Relaxed structures from a DFT study of C on Si's site at the Si core of the Frank partial of vacancy type in SiC (P63mc)

They can include metastable forms and reference structures, such as a clean host or a free molecule. Learned potentials proposed many of the starting structures, and made any amorphous part.

The defect in the dipole's cell (C361Si359), relaxed in r2SCAN:
720
Lattice="15.9459 -19.0004 0.0069 16.0182 19.0004 0.1043 0 0 12.3107" pbc="T T T"
Si 19.476 -8.434 0.048
C 14.199 -6.487 0.05
C 19.488 -6.545 0.07
Si 15.986 -5.929 0.068
Si 21.245 -5.865 0.074
C 16.038 -4.059 0.105
C 21.282 -4.001 0.083
C 10.71 -3.707 0.068
Si 17.803 -3.438 0.109
Si 12.552 -3.336 0.104
C 17.883 -1.566 0.15
Si 21.397 -0.925 0.139
C 8.99 2.863 0.12
Si 21.254 3.985 0.148
C 10.689 5.604 0.117
Si 7.117 5.745 0.066
C 21.278 5.847 0.107
C 16.011 5.931 0.125
Si 12.458 6.376 0.12
Si 17.772 6.571 0.116
C 7.127 7.653 0.065
C 12.466 8.256 0.097
C 17.766 8.464 0.091
Si 10.658 8.683 0.087
Si 15.989 9.081 0.091
C 12.696 -1.511 0.188
Si 10.984 -0.871 0.237
Si 16.142 -0.936 0.161
C 16.133 0.929 0.194
Si 19.556 1.544 0.223
Si 14.396 1.55 0.209
C 14.298 3.41 0.164
C 19.5 3.416 0.158
Si 10.736 3.745 0.155
Si 16.036 4.057 0.154
C 11.046 0.918 0.295
C 21.298 0.905 0.303
Si 9.225 1.023 0.399
Si 6.352 0.231 1.222
C 4.488 -0.357 1.344
C 7.997 -3.316 1.406
C 2.617 -2.901 1.442
Si 4.449 -2.306 1.417
Si 0.782 0.323 1.423
C 25.262 0.455 1.353
C 16.779 -16.753 1.468
C 18.616 -14.2 1.519
C 13.232 -14.036 1.5
Si 15.031 -13.487 1.512
Si 20.406 -13.518 1.547
C 15.041 -11.569 1.542
C 9.73 -11.1 1.518
Si 13.285 -10.822 1.536
C 7.943 -8.387 1.501
Si 11.513 -8.146 1.538
C 6.161 -5.673 1.476
Si 7.968 -5.223 1.462
Si 25.473 -2.974 1.545
C 29.055 -2.93 1.538
Si 24.233 -1.104 1.548
C 30.883 -0.305 1.534
Si 27.185 0.534 1.479
C 6.348 2.285 1.479
Si 2.662 2.877 1.468
Si 14.941 16.757 1.539
C 20.402 -11.587 1.573
Si 18.608 -10.996 1.561
C 18.6 -9.096 1.58
C 13.266 -8.929 1.554
C 23.923 -8.748 1.6
Si 16.831 -8.456 1.576
Si 22.118 -8.307 1.596
C 16.849 -6.567 1.603
C 22.117 -6.44 1.611
C 11.521 -6.264 1.557
Si 18.616 -5.937 1.613
Si 13.341 -5.831 1.592
Si 23.863 -5.715 1.602
C 18.661 -4.064 1.638
C 13.402 -3.982 1.639
C 23.838 -3.899 1.604
Si 15.188 -3.418 1.649
Si 20.415 -3.406 1.636
Si 9.817 -3.011 1.61
C 27.367 2.521 1.562
Si 29.187 3.028 1.574
Si 8.039 3.306 1.632
Si 23.883 3.787 1.572
C 8.029 5.217 1.618
C 23.935 5.637 1.585
Si 25.754 6.001 1.6
Si 9.777 6.097 1.647
Si 20.417 6.507 1.643
C 9.797 7.982 1.629
Si 7.982 8.374 1.605
C 15.119 8.427 1.634
C 20.416 8.39 1.622
Si 23.993 8.722 1.608
Si 13.324 8.949 1.631
Si 18.653 9.078 1.625
C 13.308 10.853 1.606
C 18.637 10.977 1.606
Si 11.499 11.317 1.59
Si 22.199 11.416 1.602
Si 16.852 11.636 1.603
C 11.471 13.249 1.563
C 16.832 13.558 1.582
Si 13.197 14.098 1.57
Si 18.63 14.175 1.575
C 15.284 -1.553 1.698
C 20.512 -1.546 1.674
Si 13.556 -0.915 1.725
Si 18.747 -0.94 1.689
Si 16.968 1.561 1.731
C 11.682 3.321 1.706
C 16.901 3.438 1.697
C 22.096 3.354 1.692
Si 13.413 3.991 1.698
Si 18.646 4.053 1.691
C 13.372 5.842 1.664
C 18.643 5.93 1.659
Si 15.125 6.539 1.659
C 9.952 -1.18 1.805
C 13.573 0.927 1.757
C 18.707 0.925 1.75
Si 11.833 1.506 1.809
Si 22.175 1.51 1.887
C 8.766 -0.069 2.047
C 7.281 -0.559 2.61
Si 24.481 1.275 2.834
Si 7.176 -2.51 2.9
Si 3.56 0.305 2.916
C 14.039 -16.69 3.004
Si 15.871 -16.097 3.012
C 15.913 -14.172 3.046
Si 12.382 -13.296 3.044
Si 8.845 -7.849 3.04
C 8.832 -5.949 3.019
Si 5.307 -4.947 3.007
C 5.339 -3.003 2.967
C 1.71 -0.324 2.952
C 28.055 -0.267 3.039
C 3.583 2.237 2.998
Si 5.402 2.907 3.026
Si 17.712 -13.556 3.061
C 17.717 -11.636 3.093
C 12.383 -11.382 3.07
Si 15.942 -10.968 3.086
Si 21.264 -10.886 3.121
Si 10.636 -10.569 3.06
C 15.936 -9.073 3.108
C 21.252 -8.998 3.129
C 10.599 -8.677 3.071
Si 14.179 -8.365 3.101
Si 19.473 -8.436 3.126
Si 24.796 -8.04 3.14
C 14.199 -6.487 3.128
C 19.482 -6.548 3.15
C 24.796 -6.17 3.138
Si 15.986 -5.929 3.146
Si 10.661 -5.571 3.095
Si 26.511 -5.258 3.126
C 10.711 -3.707 3.146
Si 22.992 -3.318 3.137
C 26.481 -3.33 3.1
Si 28.14 -2.328 3.091
C 23.156 -1.421 3.112
Si 29.954 0.358 3.072
C 24.702 3.092 3.095
Si 26.546 3.326 3.111
C 5.382 4.871 3.079
C 26.603 5.248 3.135
Si 7.117 5.745 3.144
Si 23.077 6.325 3.138
C 7.127 7.653 3.142
C 23.077 8.201 3.145
C 10.661 10.572 3.139
C 21.3 10.847 3.143
C 15.967 10.986 3.146
Si 14.165 11.56 3.141
Si 19.533 11.587 3.141
C 14.13 13.503 3.117
C 19.521 13.508 3.119
Si 15.913 14.191 3.115
C 15.878 16.12 3.088
Si 17.711 16.751 3.08
Si 21.236 -5.868 3.153
C 16.039 -4.059 3.181
C 21.256 -4.002 3.173
Si 17.804 -3.438 3.186
Si 12.553 -3.336 3.182
C 17.885 -1.565 3.225
Si 16.142 -0.936 3.238
Si 21.363 -0.916 3.229
C 8.991 2.863 3.198
C 14.298 3.41 3.241
C 19.497 3.42 3.236
Si 10.736 3.746 3.233
Si 21.253 3.988 3.226
Si 16.036 4.057 3.232
C 10.689 5.605 3.195
C 21.278 5.849 3.185
C 16.011 5.932 3.202
Si 12.458 6.377 3.197
Si 17.771 6.572 3.194
C 12.467 8.257 3.175
C 17.766 8.465 3.169
Si 10.659 8.687 3.163
Si 21.32 8.955 3.156
Si 15.988 9.082 3.169
C 12.697 -1.51 3.266
Si 10.984 -0.871 3.315
C 16.133 0.93 3.271
Si 19.545 1.55 3.302
Si 14.396 1.55 3.286
C 11.047 0.918 3.373
C 21.28 0.913 3.384
Si 9.226 1.023 3.477
Si 6.352 0.231 4.3
C 4.487 -0.357 4.421
C 25.258 0.461 4.425
C 16.78 -16.752 4.546
Si 7.968 -5.223 4.539
C 7.997 -3.316 4.484
C 2.612 -2.901 4.52
Si 4.447 -2.306 4.494
Si 0.782 0.324 4.501
Si 2.662 2.877 4.546
C 18.616 -14.2 4.597
C 13.233 -14.036 4.577
Si 15.031 -13.487 4.59
Si 20.405 -13.519 4.625
C 15.042 -11.568 4.62
C 9.73 -11.098 4.596
Si 18.607 -10.997 4.639
Si 13.286 -10.821 4.614
C 13.266 -8.929 4.632
C 7.942 -8.387 4.579
Si 11.514 -8.146 4.616
C 11.521 -6.264 4.635
C 6.161 -5.674 4.553
C 29.09 -2.927 4.643
Si 24.228 -1.101 4.617
C 30.886 -0.304 4.613
Si 27.184 0.533 4.556
C 6.348 2.285 4.556
C 27.366 2.522 4.64
Si 14.954 16.758 4.631
C 20.401 -11.589 4.651
C 18.598 -9.097 4.659
C 23.923 -8.749 4.678
Si 16.83 -8.457 4.655
Si 22.118 -8.308 4.673
C 16.846 -6.568 4.682
C 22.117 -6.44 4.688
Si 18.612 -5.938 4.692
Si 13.342 -5.831 4.67
Si 23.863 -5.712 4.678
C 18.65 -4.065 4.721
C 13.404 -3.982 4.717
C 23.844 -3.892 4.675
Si 15.19 -3.418 4.728
Si 20.399 -3.407 4.72
Si 9.817 -3.011 4.688
Si 25.492 -2.973 4.669
Si 29.187 3.028 4.652
Si 8.039 3.307 4.71
Si 23.881 3.798 4.657
C 8.03 5.218 4.696
C 23.935 5.644 4.667
C 13.372 5.843 4.741
C 18.642 5.932 4.737
Si 25.755 6.003 4.679
Si 9.778 6.099 4.725
Si 15.126 6.539 4.737
Si 20.417 6.507 4.722
C 9.798 7.985 4.706
Si 7.982 8.373 4.683
C 15.12 8.426 4.712
C 20.416 8.39 4.7
Si 23.993 8.722 4.686
Si 13.326 8.947 4.709
Si 18.653 9.078 4.703
C 13.313 10.848 4.685
C 18.635 10.978 4.684
Si 11.504 11.307 4.679
Si 22.199 11.416 4.68
Si 16.85 11.637 4.681
C 11.483 13.225 4.666
C 16.828 13.56 4.66
Si 13.204 14.096 4.658
Si 18.628 14.175 4.653
C 15.287 -1.553 4.776
C 20.495 -1.546 4.762
Si 13.558 -0.915 4.803
Si 18.738 -0.938 4.772
C 13.574 0.927 4.835
C 18.7 0.926 4.83
Si 16.964 1.562 4.81
C 11.683 3.321 4.784
C 16.899 3.439 4.775
C 22.096 3.357 4.769
Si 13.413 3.991 4.775
Si 18.645 4.055 4.77
C 9.952 -1.18 4.883
Si 11.833 1.506 4.886
Si 22.17 1.512 4.962
C 8.766 -0.069 5.124
C 7.281 -0.559 5.688
Si 24.48 1.273 5.914
C 5.339 -3.003 6.043
Si 7.177 -2.509 5.977
C 1.71 -0.324 6.031
Si 3.56 0.305 5.994
C 14.039 -16.69 6.081
Si 15.871 -16.097 6.09
C 15.913 -14.172 6.124
Si 17.712 -13.556 6.139
Si 12.382 -13.296 6.121
C 12.383 -11.383 6.148
Si 10.636 -10.569 6.138
C 10.599 -8.677 6.149
Si 8.845 -7.849 6.118
C 8.832 -5.949 6.096
Si 5.307 -4.947 6.084
C 28.056 -0.267 6.118
Si 29.955 0.358 6.15
C 3.584 2.237 6.076
Si 5.403 2.907 6.104
C 17.717 -11.637 6.171
Si 15.942 -10.969 6.165
Si 21.264 -10.887 6.199
C 15.936 -9.073 6.187
C 21.252 -8.998 6.207
Si 14.179 -8.365 6.179
Si 19.473 -8.436 6.204
Si 24.796 -8.041 6.218
C 14.199 -6.487 6.207
C 19.482 -6.548 6.227
C 24.796 -6.171 6.215
Si 15.986 -5.929 6.225
Si 21.236 -5.868 6.229
Si 10.661 -5.571 6.173
Si 26.511 -5.258 6.219
C 21.255 -4.002 6.249
C 10.711 -3.707 6.223
Si 22.991 -3.318 6.211
C 26.481 -3.331 6.231
Si 28.141 -2.328 6.185
C 23.155 -1.421 6.187
C 24.702 3.09 6.175
Si 26.546 3.325 6.189
C 5.382 4.871 6.157
C 26.602 5.247 6.213
Si 7.117 5.745 6.222
Si 23.077 6.323 6.22
C 7.127 7.653 6.22
C 23.077 8.2 6.225
C 17.766 8.465 6.247
Si 10.66 8.687 6.244
Si 21.32 8.955 6.234
Si 15.988 9.082 6.247
C 10.662 10.572 6.224
C 21.301 10.846 6.221
C 15.967 10.986 6.225
Si 14.165 11.56 6.222
Si 19.533 11.587 6.219
C 14.13 13.503 6.205
C 19.521 13.508 6.196
Si 15.914 14.191 6.197
C 15.878 16.12 6.178
Si 17.711 16.751 6.163
C 16.039 -4.059 6.263
Si 17.804 -3.438 6.269
Si 12.553 -3.336 6.26
C 17.885 -1.566 6.31
C 12.697 -1.51 6.343
Si 16.142 -0.936 6.319
Si 21.362 -0.916 6.307
C 8.991 2.863 6.275
C 14.298 3.41 6.319
C 19.497 3.42 6.313
Si 10.736 3.746 6.31
Si 21.254 3.986 6.305
Si 16.036 4.057 6.31
C 10.69 5.605 6.272
C 21.278 5.847 6.264
C 16.011 5.932 6.28
Si 12.458 6.377 6.275
Si 17.771 6.572 6.272
C 12.467 8.257 6.253
Si 10.985 -0.871 6.392
C 16.132 0.93 6.351
Si 19.543 1.549 6.379
Si 14.395 1.55 6.365
C 11.047 0.918 6.451
C 21.278 0.913 6.459
Si 9.226 1.023 6.554
Si 6.353 0.231 7.378
C 4.488 -0.357 7.499
C 25.266 0.452 7.497
C 16.779 -16.753 7.623
C 6.161 -5.673 7.631
Si 7.968 -5.223 7.617
C 7.997 -3.316 7.561
C 2.618 -2.901 7.598
Si 4.45 -2.306 7.572
Si 0.782 0.323 7.579
Si 27.187 0.533 7.635
C 6.348 2.285 7.634
Si 2.662 2.877 7.623
C 18.616 -14.2 7.675
C 13.232 -14.037 7.655
Si 15.031 -13.487 7.668
Si 20.406 -13.518 7.703
C 15.041 -11.569 7.698
C 20.402 -11.587 7.73
C 9.729 -11.101 7.673
Si 18.608 -10.996 7.717
Si 13.285 -10.822 7.692
C 18.6 -9.096 7.737
C 13.266 -8.93 7.711
Si 16.831 -8.456 7.733
C 7.943 -8.387 7.657
Si 11.513 -8.146 7.694
C 11.521 -6.264 7.712
Si 13.341 -5.831 7.748
C 23.837 -3.901 7.744
C 29.057 -2.929 7.747
Si 24.231 -1.107 7.689
C 30.883 -0.305 7.693
C 27.366 2.52 7.717
Si 29.187 3.027 7.73
Si 23.884 3.782 7.741
C 23.936 5.634 7.749
C 16.832 13.558 7.738
Si 13.197 14.098 7.745
Si 18.631 14.175 7.731
Si 14.943 16.757 7.721
C 23.923 -8.748 7.756
Si 22.117 -8.308 7.75
C 16.849 -6.567 7.761
C 22.117 -6.44 7.764
Si 18.616 -5.937 7.771
Si 23.863 -5.717 7.753
C 18.661 -4.064 7.803
C 13.402 -3.982 7.795
Si 15.188 -3.418 7.806
Si 20.415 -3.406 7.803
Si 9.817 -3.011 7.765
Si 25.473 -2.975 7.791
C 20.513 -1.546 7.849
Si 8.039 3.306 7.788
C 22.098 3.35 7.848
Si 18.646 4.053 7.848
C 8.029 5.217 7.774
C 13.372 5.842 7.819
C 18.643 5.93 7.815
Si 25.754 6 7.757
Si 9.777 6.097 7.802
Si 15.125 6.539 7.815
Si 20.417 6.506 7.8
C 9.797 7.982 7.784
Si 7.982 8.373 7.761
C 15.119 8.427 7.79
C 20.416 8.389 7.778
Si 23.993 8.722 7.764
Si 13.324 8.948 7.787
Si 18.653 9.078 7.781
C 13.308 10.853 7.765
C 18.637 10.977 7.762
Si 11.499 11.317 7.768
Si 22.199 11.416 7.757
Si 16.852 11.636 7.759
C 11.471 13.249 7.768
C 15.285 -1.553 7.855
Si 13.556 -0.915 7.881
Si 18.748 -0.94 7.855
C 13.574 0.927 7.913
C 18.705 0.925 7.909
Si 16.966 1.561 7.889
C 11.682 3.321 7.861
C 16.9 3.438 7.853
Si 13.413 3.99 7.853
C 9.952 -1.18 7.96
Si 11.833 1.506 7.964
Si 22.175 1.503 8.035
C 8.766 -0.069 8.202
C 7.281 -0.559 8.765
Si 24.487 1.227 9.002
C 5.341 -3.003 9.121
Si 7.177 -2.509 9.055
C 1.712 -0.324 9.108
Si 3.561 0.305 9.072
C 14.039 -16.69 9.159
Si 15.871 -16.097 9.168
C 15.912 -14.172 9.202
Si 17.712 -13.556 9.217
Si 12.38 -13.299 9.199
C 17.717 -11.636 9.249
C 12.382 -11.385 9.226
Si 15.942 -10.969 9.242
Si 10.635 -10.57 9.216
C 10.599 -8.678 9.226
Si 8.845 -7.849 9.195
C 8.832 -5.949 9.174
Si 5.308 -4.947 9.162
C 28.059 -0.259 9.2
Si 29.955 0.358 9.228
C 3.584 2.237 9.154
Si 5.403 2.907 9.181
C 5.382 4.871 9.235
Si 17.717 16.751 9.239
Si 21.265 -10.883 9.278
C 15.936 -9.073 9.264
C 21.255 -8.992 9.287
Si 14.179 -8.365 9.257
Si 19.476 -8.434 9.283
Si 24.795 -8.041 9.298
C 14.199 -6.487 9.284
C 19.488 -6.546 9.307
C 24.793 -6.172 9.294
Si 15.986 -5.929 9.302
Si 21.244 -5.866 9.308
Si 10.661 -5.571 9.251
Si 26.484 -5.233 9.326
C 16.038 -4.059 9.339
C 21.281 -4.002 9.339
C 10.71 -3.707 9.301
Si 17.804 -3.438 9.345
Si 12.552 -3.336 9.337
Si 23.024 -3.325 9.291
Si 28.09 -2.318 9.299
C 23.206 -1.446 9.285
C 24.702 3.056 9.263
Si 26.544 3.316 9.268
C 26.599 5.241 9.291
C 10.689 5.604 9.35
Si 7.117 5.745 9.299
C 21.278 5.846 9.341
Si 23.077 6.323 9.297
Si 17.771 6.571 9.35
C 7.127 7.653 9.298
C 23.077 8.2 9.302
C 12.466 8.256 9.33
C 17.766 8.464 9.324
Si 10.658 8.683 9.32
Si 21.321 8.955 9.312
Si 15.989 9.081 9.325
C 10.658 10.565 9.301
C 21.301 10.846 9.299
C 15.969 10.984 9.302
Si 14.168 11.558 9.299
Si 19.534 11.587 9.296
C 14.138 13.499 9.28
C 19.523 13.508 9.274
Si 15.919 14.19 9.274
C 15.889 16.119 9.252
C 17.884 -1.565 9.386
C 12.696 -1.511 9.421
Si 16.142 -0.936 9.396
Si 21.397 -0.926 9.397
C 16.133 0.929 9.429
Si 14.396 1.55 9.442
C 8.99 2.863 9.353
C 14.298 3.41 9.397
C 19.499 3.416 9.391
Si 10.736 3.745 9.388
Si 21.255 3.984 9.383
Si 16.036 4.056 9.388
C 16.011 5.931 9.357
Si 12.458 6.376 9.353
C 26.328 -3.287 9.466
Si 10.984 -0.871 9.47
C 11.046 0.918 9.528
C 21.291 0.904 9.538
Si 19.553 1.543 9.456
Si 9.225 1.023 9.632
Si 6.353 0.231 10.455
C 7.997 -3.316 10.639
Si 4.45 -2.306 10.649
C 4.488 -0.357 10.577
C 25.293 0.351 10.586
C 16.78 -16.752 10.701
C 13.231 -14.038 10.733
Si 15.03 -13.488 10.745
C 7.943 -8.387 10.734
C 6.162 -5.674 10.709
Si 7.968 -5.223 10.695
C 2.619 -2.901 10.676
Si 0.783 0.324 10.657
Si 27.196 0.531 10.715
C 6.348 2.285 10.712
Si 2.662 2.878 10.701
C 18.617 -14.2 10.752
Si 20.406 -13.518 10.78
C 15.041 -11.569 10.775
C 20.401 -11.588 10.807
C 9.729 -11.101 10.751
Si 18.608 -10.996 10.794
Si 13.284 -10.823 10.769
C 18.599 -9.096 10.814
C 13.265 -8.93 10.788
C 23.925 -8.749 10.833
Si 16.831 -8.456 10.81
Si 22.127 -8.295 10.829
Si 11.513 -8.147 10.771
C 16.849 -6.567 10.837
C 22.137 -6.414 10.843
C 11.52 -6.264 10.79
Si 18.615 -5.937 10.847
Si 13.341 -5.831 10.825
Si 23.896 -5.679 10.832
C 23.99 -3.817 10.827
Si 9.817 -3.011 10.843
C 25.41 -2.984 10.821
C 29.091 -2.929 10.798
Si 24.354 -1.295 10.771
C 30.886 -0.304 10.769
C 27.365 2.517 10.795
Si 29.186 3.026 10.807
Si 23.883 3.785 10.813
C 23.935 5.635 10.822
Si 25.754 5.999 10.834
Si 7.981 8.373 10.839
Si 23.993 8.722 10.841
C 13.314 10.844 10.841
C 18.638 10.977 10.839
Si 11.505 11.303 10.835
Si 22.199 11.416 10.835
Si 16.853 11.635 10.837
C 11.487 13.215 10.821
C 16.834 13.558 10.815
Si 13.204 14.093 10.813
Si 18.632 14.175 10.808
Si 14.955 16.758 10.786
C 18.658 -4.064 10.876
C 13.402 -3.982 10.872
Si 15.188 -3.418 10.883
Si 20.411 -3.407 10.875
C 15.284 -1.554 10.932
C 20.508 -1.549 10.918
Si 18.747 -0.939 10.928
Si 8.039 3.306 10.865
C 11.682 3.321 10.939
C 16.901 3.438 10.93
C 22.098 3.351 10.925
Si 13.413 3.99 10.931
Si 18.648 4.052 10.925
C 8.029 5.217 10.851
C 13.372 5.842 10.897
C 18.643 5.929 10.892
Si 9.777 6.097 10.88
Si 15.126 6.538 10.892
Si 20.417 6.506 10.877
C 9.796 7.981 10.862
C 15.121 8.424 10.868
C 20.417 8.389 10.855
Si 13.327 8.944 10.864
Si 18.653 9.077 10.859
C 9.952 -1.18 11.038
Si 13.556 -0.915 10.958
C 13.573 0.927 10.991
C 18.708 0.924 10.986
Si 11.833 1.506 11.042
Si 16.969 1.561 10.966
Si 22.186 1.504 11.11
C 8.765 -0.069 11.28
C 7.281 -0.559 11.843
Si 24.489 1.224 12.049
Si 7.177 -2.509 12.133
Si 3.561 0.305 12.149
C 14.039 -16.69 12.236
Si 15.871 -16.097 12.245
Si 5.308 -4.947 12.24
C 26.327 -3.284 12.171
C 5.341 -3.003 12.2
C 1.712 -0.324 12.186
C 3.584 2.237 12.231
C 15.912 -14.172 12.279
Si 17.712 -13.556 12.294
Si 12.38 -13.299 12.277
C 17.717 -11.636 12.326
C 12.382 -11.384 12.303
Si 15.942 -10.969 12.319
Si 10.636 -10.57 12.293
C 15.936 -9.073 12.341
C 10.599 -8.678 12.304
Si 14.179 -8.365 12.334
Si 8.845 -7.849 12.273
C 8.831 -5.949 12.252
Si 10.661 -5.571 12.328
Si 26.483 -5.232 12.329
Si 28.087 -2.319 12.286
C 23.209 -1.439 12.325
C 28.058 -0.26 12.269
Si 29.955 0.357 12.305
Si 5.403 2.907 12.259
C 24.704 3.059 12.32
Si 26.543 3.318 12.343
C 5.382 4.871 12.312
Si 15.919 14.19 12.349
C 15.888 16.119 12.325
Si 17.716 16.751 12.316
Si 21.265 -10.883 12.353
C 21.255 -8.992 12.359
Si 24.795 -8.041 12.371
C 24.793 -6.171 12.37
Si 23.027 -3.321 12.365
C 26.6 5.242 12.368
Si 23.076 6.324 12.371
C 23.076 8.201 12.379
Si 21.32 8.955 12.389
C 10.658 10.565 12.373
C 21.301 10.846 12.376
C 15.969 10.984 12.38
Si 14.168 11.558 12.374
Si 19.534 11.587 12.374
C 14.138 13.499 12.353
C 19.523 13.508 12.352
